DFT results

## clean strained Si(001)-(2×1), ε_∥ = −1.5%, neutral Bi atom on Si's site, cell cross-section 2.29 nm² parallel to the surface
r2SCAN+rVV10 results
remark: the reference's carrier lies at the surface, so it depends on that one's depth
average Bi–host bond length for Bi in the sixth atomic layer: 2.61 Å
⟨d(Bi–host)⟩, layer 9: 2.60 Å